{"compound": "a-InZnO (In:Zn = 5:1)", "system": "O atom (of a hydroxyl; neighbours In at 2.15 Å (which has 5 O), In at 2.23 Å (5 O), In at 2.44 Å (6 O); H at 0.983 Å; 0.98 Å from the defect) at interstitial H (charge +1; as a hydroxyl; nearest metals In at 2.6 Å, In at 2.8 Å, In at 2.9 Å, In at 2.9 Å and In at 3.1 Å)", "method": "r2SCAN ΔSCF", "remark": "a learned potential made the glass; without the cell's charged background, about 0.2 eV higher per unit of positive charge", "O 1s BE shift vs. mean O BE of the defect-free film [eV]": 1.76}
{"compound": "a-GaZnO (Ga:Zn = 1:5)", "system": "O atom (of a hydroxyl; neighbours Ga at 1.87 Å (which has 4 O), Zn at 2.16 Å (5 O); H at 0.971 Å; 0.97 Å from the defect) at interstitial H (charge -1; as a hydroxyl; nearest metals Ga at 2.3 Å, Zn at 2.6 Å, Zn at 2.7 Å, Ga at 2.7 Å and Ga at 3.4 Å)", "method": "r2SCAN ΔSCF", "remark": "a learned potential made the glass; metals trap two of the electrons, and in HSE06 such forms are almost never as stable as charge +1; without the cell's charged background, about 0.2 eV higher per unit of positive charge", "O 1s BE shift vs. mean O BE of the defect-free film [eV]": 1.00}